DFT results

crystal  symmetry  system  theory  magnetic moment per atom [μ_B/atom]
MoVTe4  P-3m1  +2% biaxial strain in the (0001) plane, other dimensions held  rev-vdW-DF2  0.14